When the (110) surface of GdCu2In in Fm-3m (4.6 Å film) is calculated with HSE06, the net moment is 1.89 μB per atom.
We ran HSE06 on CrPd3Au in C2/c (remark: not the ground state) and found that its net moment is 0.80 μB per atom.
We ran optPBE-vdW on a (111) slab of Ni$_8$N in Fm-3m, #225 (t$_{film}$ = 8.2 Å) and found that its net moment is 0.29 μB per atom.
When Sc$_3$FeRu$_2$Si$_3$ in Amm2, #38 is calculated with r²SCAN, the net moment is 0.06 μB per atom.
We ran HSE06 on a (100) slab of BaY$_2$NiO$_5$ in Immm, #71 (t$_{film}$ = 5.6 Å) (remark: not the ground state; doubtful: two programs disagree under PBEsol) and found that its net moment is 0.22 μB per atom.
We ran PBEsol on a (11-20) slab of BaMnP$_2$Se$_8$ in P-3, #147 (t$_{film}$ = 9.1 Å) and found that its net moment is 0.25 μB per atom.
When Cu3Au-type MnPt$_3$ is calculated with HSE06, the net moment is 1.25 μB per atom. Experiment gives it a saturation moment per atom of 1.03 μB (Cu3Au type, 77 K).
We ran vdW-DF2 on Cr$_3$Pd$_7$ in C2/m, #12 (remark: not the ground state) and found that its net moment is 0.94 μB per atom.
When a (110) slab of Mn$_4$FeNi$_5$ in P4/mmm, #123 (t$_{film}$ = 7.7 Å) is calculated with PBEsol, the net moment is 2.06 μB per atom.
We ran r²SCAN on Mn2CoS3O3 in Cm (remark: doubtful: the run may have ended in a false, metastable or unconverged electronic or spin state) and found that its net moment is 0.75 μB per atom.
We ran r²SCAN on a (100) slab of GdOs$_2$Si$_2$ in I4/mmm, #139 (t$_{film}$ = 4.1 Å) and found that its net moment is 1.58 μB per atom.
We ran TASK on a freestanding sheet of FePbO$_3$ in R-3, #148 (2 ML) and found that its net moment is 0.80 μB per atom.
We ran optPBE-vdW on the (110) surface of Co7Ga3 in C2/m (7.6 Å film) and found that its net moment is 0.84 μB per atom.
We ran r²SCAN on Pb$_2$TaRuO$_6$ in R-3, #148 and found that its net moment is 0.10 μB per atom.
When Co$_4$Ni$_5$ in I4/mmm, #139 is calculated with PBEsol, the net moment is 1.07 μB per atom.
When a (10-10) surface slab of ScZr$_8$ (approximately 7 Å in thickness, {11-20}-oriented in the parent hexagonal frame, titanium in place of the outermost zirconium) is calculated with PBEsol, the net moment is 0.87 μB per atom.